Calculated properties

* Ga5AlP6(010) surface [Cm, No. 8], 17.3-Å-thick slab: PBEsol mean distance to the nearest neighbour 2.341 Å, distance between the film's outermost nuclei 15.82 Å, shortest distance between two atoms 2.316 Å